With r²SCAN+rVV10, we obtain for Mo on S's site beside a vacancy of S in the same plane in free-standing monolayer 2H-MoS2 (remark: not checked against measurements) a formation energy when neutral (from bcc Mo and α-S) of 7.70 eV, a formation energy when neutral (Mo-rich) of 4.93 eV and a formation energy when neutral (S-rich) of 10.48 eV.
With rev-vdW-DF2, we obtain for the sulfur vacancy in an isolated 2H-phase WS<sub>2</sub> monolayer stretched biaxially by 4% (remark: not checked against measurements) a formation energy when neutral (from α-S) of 3.53 eV, a formation energy when neutral (W-rich) of 2.36 eV and a formation energy when neutral (S-rich) of 3.53 eV.
With rev-vdW-DF2, we obtain for substitutional Fe on the W site next to Se vacancy in freestanding 2H-WSe<sub>2</sub> monolayer (remark: its spin or shape changed in this method; not checked against measurements) a formation energy when neutral (from bcc Fe, bcc W and solid Se) of 3.78 eV.